Calculated properties

With r2SCAN on HSE06 geometries, we obtain for Cr(Si) in zinc blende Si₀.₅Ge₀.₅ (space group F4̄3m) (an ordered alloy, charge -1, spin 3/2, about C3v symmetry, nucleus: Ge with 4 Si at 2.40 to 2.41 Å, 6.06 Å from the atom with the most spin, mean of 6 alike) (remark: may be spin-contaminated) a Voronoi spin population of the atom of -0.013 electrons.
With B3LYP-D4/C-PCM, we obtain for the second transition state in the aqueous oxidation of the Si-H bond of Si(OSiH3)(SiH3)2-H (a cluster model of silicon's native oxide) by H2O2 with F⁻ (3 further explicit waters, etchant at 1 mol/L, its parts already together, multistep oxidation; at this point: H-O forms, Si-H breaks, O-O breaks and H transfer) a Si(central)–H(leaving) bond length of 1.628 angstrom and a magnitude of the imaginary wavenumber of 672 1/cm.
With PBEsol, we obtain for the O adatom on the (110) surface of ruthenium aluminide (space group Pm3̄m) (unreconstructed, with the step along [1-11], on the vicinal (5 4 -1) surface with terraces 10.9 Å wide, one O per 10.3 Å of step, with O at the step, bonded to 1 Al of the step's edge, 1 Al of the terrace and 1 Ru of the step's edge) a z − z(unrelaxed step edge) of 1.08 angstrom, a Δx from the unrelaxed step edge (+x towards the lower terrace) of -0.80 angstrom and a d_min(O-Al) of 1.82 angstrom.
With DD-PBE0 on HSE06 geometries, we obtain for a nearest-neighbor Zn(Si)–Crᵢ pair in diamond cubic silicon (charge +1, spin 3/2, about C3v symmetry, nucleus: Cr with 1 Zn at 2.45 Å and 9 Si at 2.57 to 2.87 Å, part of the defect and with the most spin) (remark: not checked against measurements; may be spin-contaminated) a chromium-53 nuclear quadrupole coupling constant (NQCC) of 1.74 MHz.
With r²SCAN, we obtain for an O atom (bonded to 1 In and 3 Zn at 1.98 to 2.24 Å) in a-InZnO (In:Zn = 1:1) (defect-free, quenched sample 7) (remark: such values missed their lab check; a learned potential made the glass; the sign means little, as η is near 1) a NQCC C_Q for ¹⁷O of 2.60 MHz and an asymmetry η_Q of the quadrupole coupling tensor of 0.96.
With ωB97X-D3(BJ), we obtain for gaseous Sc(NH2)(OEt)2⁺ (doublet, cation of: amidodiethoxoscandium) a zero point energy (ZPE) of 4.486 eV.
Calculations on anatase TiO2 (I41/amd) with W on 6.25% of the Ti sites (1.8×10²¹ cm⁻³) (periodic array of neutral dopants, at the undoped r2SCAN lattice) with r²SCAN (remark: the same calculation in HSE06 missed its lab check) yield a Δm*_opt/m*_opt due to SOC (rigid-band undoped host, same electron count) of 0.0 %.
Calculations on the band of the in-plane vibration of H bonded to three Mo (mixed with the up-and-down vibration of H bonded to three Mo; the higher in wavenumber of 2 such; one mode per cell) at the reacting site after the step SiHMe3 → SiMe3* + H* on clean Mo(110) (1.1 nm² cell) with rev-vdW-DF2 (remark: such values missed their lab check in r2SCAN+rVV10; the product may have lower forms) yield a harmonic vibrational frequency of 815 1/cm.